Calculated properties

According to RPBE, near-interface Ge dangling bond (back bonds: 2 Ge, 1 O) in Al2O3 on Ge(001) (0.3 Å into the Ge from interface 2, the lower (001) face of Ge against Al2O3, total charge 0, reaction: Ge-H + H′2 → Ge-H′ + HH′) (remark: one path at one site in one model; more than one step, with one saddle converged; not checked against measurements) has a TS energy vs. isolated neutral passivated site + H2(g) of 2.26 eV.